Simulation summary

1. gaseous As(SiH3)3⁺, doublet, cation of: tris(silyl)arsine: ωB97X-D3(BJ) r(As-Si) (center to ligand) 2.357 angstrom, minimum bond angle θ(Si–As–Si) 118 °, ∠(Si–As–Si)_max 119 °
2. TiN(100) (clean surface), reaction Ru(EtCp)(dmpd) → Ru(dmpd)* + EtCp* (Ru(EtCp)(dmpd) = (2,4-dimethylpentadienyl)(ethylcyclopentadienyl)ruthenium) at a full inhibitor layer of butanethiol (bound by BuSH → C4H9S* + ½ H2; 5.6 per nm²), 1.78 nm² cell: rev-vdW-DF2//r²SCAN+rVV10 (remark: not checked against measurements; a structure isn't fully relaxed; a surface atom is drawn up, over an unknown barrier; from a constrained structure, not a true saddle; its electronic state is in doubt; the inhibitors move aside, over an unknown barrier; the reference layer relaxed to a lower form) transition-state level, with the zero of energy at the separated reactants 7.67 eV, surface reaction barrier starting from the adsorbed state 8.07 eV, inhibitor-induced shift in transition-state energy (inhibited minus uninhibited surface, each at its best site) 7.05 eV
3. 6-atom Cu cluster on the Ru(0001) surface, unreacted with the surface: PBEsol (remark: the same calculation in r2SCAN+rVV10 missed its lab check) energy of the heaped or upright form less the flat-lying form 1.03 eV
4. silicon carbide (SiC) [P6_3mc], Te on Si's site at the single Shockley stacking fault (3,1) on (0001), 4H polytype, Zhdanov numbers counted towards the Si face, charge 0: HSE06 on r²SCAN geometries (VASP) (remark: not checked against measurements; a lower structure may be missing) ΔE_seg = E(site nearest fault plane) − E(bulk cubic site) -0.189 eV
5. gas-phase negative ion formation via e⁻ + PHF2 → PHF + F⁻: PBE0-D3(BJ)//ωB97X-D3(BJ) (remark: not checked against measurements) thermodynamic energy threshold E_thr at 0 K 1.80 eV
6. Al2O3 on Ge(001), Al atom (bonded to 4 O at 1.72 to 1.78 Å; 5.6 Å into the amorphous Al2O3 from the interface) in a stack: HSE06 (remark: one small model of the interface) IAO partial charge on Al in the ground state 1.33 e
7. Al substituting for Sc at the coincidence interface of Al3Sc(111) with Ru(0001), one antisite atom per 0.87 nm², matched at 3:13 surface cells, rotated by 16.1°, Ru strained by 2.7% and 2.7%: RPBE (remark: the same calculation in r2SCAN missed its lab check; an idealized interface, with no sites tried inside the Ru; the conductor would break within itself first) antisite-induced change in work of separation (Rice–Wang, per atom, antisite on the Ru fracture surface, negative if embrittling) 0.85 eV
8. hydroxylated α-Al2O3(0001) with 15.3 bridging OH/nm², reaction O-H* + BCl3 → O-BCl2* + HCl (first ligand exchange), 1.37 nm² cell: rev-vdW-DF2//r²SCAN+rVV10 (remark: not checked against measurements) E_ads of the unreacted molecule (negative = bound) -1.40 eV
9. Sc substituting for Mo in free-standing monolayer 2H-MoTe2: rev-vdW-DF2 (remark: not checked against measurements) formation energy for charge state q = 0, with μ_Sc from hexagonal close-packed Sc and μ_Mo from body-centered cubic Mo -0.48 eV
10. gas-phase ion-pair formation e⁻ + Al(CH2Ph)Cl2 → AlCl2⁻ + CH2Ph⁺ + e⁻: PBE0-D3(BJ)//ωB97X-D3(BJ) (remark: not checked against measurements) thermodynamic energy threshold E_thr at 0 K 7.91 eV
11. gas-phase dissociative ionization e⁻ + BH3(PMe3) → BH2(PMe3)⁺ + H + 2 e⁻: r²SCAN-D4//ωB97X-D3(BJ) (remark: not checked against measurements) thermodynamic energy threshold E_thr at 0 K 9.77 eV
12. a-HfO2 slab with 6.7 surface OH per nm², reaction C4H10N* + H* → BuNH2 at a full inhibitor layer of butylamine (bound by BuNH2 + OH* → C4H10N* + H2O; 4.2 per nm²), 1.19 nm² cell: transition-state theory on optB88-vdW//r²SCAN+rVV10 (remark: r2SCAN+rVV10 missed its lab check on layers' densities and losses; one patch of a glass that a learned potential made) k_B T² d ln k_fwd/dT at 250 °C 0.61 eV, decadic logarithm of the rate constant for the forward step in s⁻¹ at 250 °C 6.7, base-10 logarithm of the reverse rate coefficient in s⁻¹ at 250 °C 8.5, activation energy from the local Arrhenius slope for gaseous product desorption at 250 °C 0.92 eV, log10(k_des/s⁻¹) of the gaseous product at 250 °C 9.1
13. Si(100)-(2×1), with one H on each dimer atom, N atom (in C12H30HfN3; bonded to 2 C and Hf; one of 3 alike) of the adsorbed product of the step Si-H* + Hf(NEt2)4 → Si-Hf(NEt2)3* + HNEt2, coverage 0.85 per nm²: r²SCAN on r²SCAN+rVV10 geometries (remark: the product may have lower forms) ground-state q_Bader(N) -1.31 e, Bader charge of N with the core hole (hole charge included) -1.21 e, ΔN_Bader of the adsorbate (core-hole state minus ground state, overestimates charge transfer) 0.21
14. CrB-type ZrPt, r2SCAN structure, axes a < c < b: LAK + Boltzmann transport with a constant mean free path (remark: not checked against measurements; the lattice has imaginary phonons at 295 K in one or more functionals) orbital MR (B ⊥ I, Bλ = 100 T nm, three-axis average) 1.7 %, orbital MR (B ⊥ I, Bλ = 1000 T nm, three-axis average) 37 %, orbital contribution to the longitudinal magnetoresistance at Bλ = 100 T nm, averaged over x, y and z 0.72 %, orbital contribution to the longitudinal magnetoresistance at Bλ = 1000 T nm, averaged over x, y and z 13 %
15. the Σ7 (321) twin boundary in B20 CoSi: r²SCAN + Landauer transport (remark: this method missed its lab check on pure metals' clean boundaries; sensitive to the cell, as the crystal has few channels; may not be converged) spin-up areal resistance 63.4 fΩ m², spin-down areal resistance 80.2 fΩ m²
16. single Ru adatom on the Ta_0.75Zn_0.25 top layer of Ta(110): PBEsol (remark: not checked against measurements; the added element's arrangement is assumed) surface migration energy by the hopping mechanism, easiest direction 1.169 eV, exchange diffusion barrier with a surface atom 0.867 eV
17. interstitial H in amorphous InGaZnO4 of low density (5.53 g/cm³), 168-atom sample no. 7: HISS + transition-state theory with r²SCAN prefactors (remark: a learned potential made the glass; the activation energy is too high, to judge by measurements) log10 D (cm²/s) at 100 °C, q = +1 -19.3, log10 D (cm²/s) at 200 °C, q = +1 -15.5, log10 D (cm²/s) at 300 °C, q = +1 -13.0, log10 D (cm²/s) at 400 °C, q = +1 -11.2
18. third intermediate in the aqueous cleavage of the Si-O bond of Si(NH2)(OH)2-OSiH3 (a cluster model of silicon oxynitride) by water (helped by H3PO4), 3 further explicit waters, etchant at 1 mol/L, associative path; at this point: adduct: B3LYP-D4/C-PCM distance between the central Si and the leaving O 1.872 angstrom
19. α-cristobalite SiO2(101) with single silanols (one OH per surface Si) at 4.9 per nm², reaction O-GaMe2* + O3 → O-GaMe(CH2-OOOH)* (oxidant's insertion; following O-H* + GaMe3 → O-GaMe2* + CH4; the grafted Ga is bonded to one O and one OH of the surface), 1.63 nm² cell: transition-state theory on r²SCAN+rVV10 (remark: not checked against measurements; an electron probably moves on adsorption; one determinant describes ozone poorly; the surface has already gained unpaired spins) log10 of the rate coefficient in s⁻¹ for crossing the barrier out of the adsorbed state at 100 °C 2.5, log10 of the rate coefficient in s⁻¹ for crossing the barrier out of the adsorbed state at 200 °C 4.5, log10 of the rate coefficient in s⁻¹ for crossing the barrier out of the adsorbed state at 300 °C 5.8, log10 of the rate coefficient in s⁻¹ for crossing the barrier out of the adsorbed state at 400 °C 6.7
20. SiH3/C54-TiSi2(111) (Si termination, Br precoverage 8.8 nm⁻²), 1.36 nm² cell: rev-vdW-DF2 (remark: the surface itself rearranges; an adsorbed state may be short-lived; the layer has a lower arrangement that the search missed; the search may have missed a lower arrangement of the layer; may include a further rebuilding of the surface; the layer is metastable) Bader net charge Q_ads 0.10 e, change in work function due to adsorption 0.05 eV, highest harmonic wavenumber of the adsorbate 2188 cm-1
21. platinum dialuminide (PtAl2) [Fm-3m], platinum vacancy: r2SCAN (remark: this method missed its lab check on diffusion in compounds; a lower path may exist) migration energy 2.85 eV, activation enthalpy of diffusion, ΔH_f + ΔH_m, at stoichiometry and 300 °C 4.65 eV
22. nickel disilicide (NiSi2), (221) surface, fluorite structure, unreconstructed, terrace ending in a whole Si-Ni-Si layer, vicinal to (111), third lowest-energy edge termination in PBEsol at midway chemical potentials, whose least coordinated atom is Si with 4 neighbours, with 1 more Si atom per period than the crystal and its terraces would have: r²SCAN+rVV10 on rescaled PBEsol geometries (remark: not checked against measurements) workfunction 4.99 eV
23. (100) slab in vacuum with 6 cation layers cleaved from bulk α-PbO2-type TiO2 (space group Pbcn), indexed on a 4.5 × 5.5 × 4.9 Å cell, bare: r²SCAN+rVV10 (remark: not checked against measurements) average net cation charge from Bader analysis in cation layer 1 from the surface, mean of both surfaces 2.24 e, average net cation charge from Bader analysis in cation layer 2 from the surface, mean of both surfaces 2.35 e, average net cation charge from Bader analysis in cation layer 3 from the surface, mean of both surfaces 2.35 e
24. adsorbed H2O on bare Ag(111), coverage 0.87 per nm², intact: r²SCAN+rVV10 surface deformation energy 0.01 eV, adsorbate preparation energy 0.00 eV, interaction energy between the deformed adsorbate and the deformed surface -0.36 eV, nonlocal correlation contribution to the adsorption energy (dispersion) -0.12 eV, change in zero-point vibrational energy on adsorption 0.05 eV, highest harmonic vibrational frequency of the adsorbate 3828 cm-1